{"formula": "pyrite-type magnesium difluoride", "xc": "r²SCAN", "incompressibility [GPa]": 116, "experimental value": "bulk modulus 123 GPa (PdF2 type)"}
{"formula": "antimony selenide iodide", "sg": "C2/m", "xc": "r²SCAN", "ε(0)": 40.4}
{"formula": "Ir2 Lu2 Si1", "sg": "Immm", "xc": "r2SCAN+rVV10", "maximum plasma frequency over all directions [eV]": 6.89, "difference between the maximum and minimum plasma frequencies [eV]": 3.69}
{"formula": "bismuth indate", "sg": "Pnma", "xc": "r²SCAN", "magnetization M [Bohr magnetons per atom]": 0.00}
{"formula": "Ba7 K1", "sg": "Im-3m", "xc": "PBEsol, Reuss's bound at 300 K", "PBEsol Reuss bulk modulus K_R at 300 K [GPa]": 7.9}
{"formula": "La1 Pt1 Sb1", "sg": "P63mc", "xc": "r²SCAN", "average volume per atom [Å3/atom]": 25.6}
{"formula": "Cs1 In1 K2 P2", "sg": "Ibam", "xc": "r2SCAN+rVV10", "magnetization M [Bohr magnetons per atom]": 0.00}
{"formula": "Hg1 S2 Tl2", "sg": "P21/c", "xc": "r²SCAN", "magnetization M [Bohr magnetons per atom]": 0.00}